{"formula": "HfSnPtSe₆", "sg": "R3, #146", "case": "at 4.5 GPa", "xc": "r²SCAN+D3(BJ)", "average volume per atom [Å3/atom]": 22.3}
{"formula": "zinc-blende SnC", "xc": "DFT-LDA", "average volume per atom [Å3/atom]": 15.5}
{"formula": "BAl₂As₃", "sg": "P3m1, #156", "xc": "BLYP", "average volume per atom [Å3/atom]": 21.7}
{"formula": "Ti₄PtPd", "sg": "P4/mmm, #123", "xc": "r2SCAN meta-GGA", "average volume per atom [Å3/atom]": 15.9}